Simulation summary

r2SCAN predicts that Zr₂InSb₃ [P4̄m2, tetragonal] has an imaginary part of the interband dielectric function at 0.5 eV of 33, an imaginary part of the interband dielectric function at 0.75 eV of 25, an imaginary part of the interband dielectric function at 1 eV of 19, an imaginary part of the interband dielectric function at 1.25 eV of 14, an imaginary part of the interband dielectric function at 1.5 eV of 13 and an imaginary part of the interband dielectric function at 2 eV of 14.
r2SCAN predicts that Cr₄Mn₅Al [P4/mmm, tetragonal] has an imaginary part of the interband dielectric function at 3 eV of 16 and an imaginary part of the interband dielectric function at 5 eV of 10.
r2SCAN gives PdPt₂Bi [Imma, orthorhombic] an imaginary part of the interband dielectric function at 3 eV of 18 and an imaginary part of the interband dielectric function at 5 eV of 8.0.
r2SCAN predicts that La₂Ir₄CuP₃ [P4̄m2, tetragonal] has an imaginary part of the interband dielectric function at 0.5 eV of 16, an imaginary part of the interband dielectric function at 0.75 eV of 16, an imaginary part of the interband dielectric function at 1 eV of 22, an imaginary part of the interband dielectric function at 1.25 eV of 25, an imaginary part of the interband dielectric function at 1.5 eV of 20 and an imaginary part of the interband dielectric function at 2 eV of 21.